Simulation summary

r²SCAN predicts that BaGaAlO4 [C2] has a bulk modulus of 78 GPa.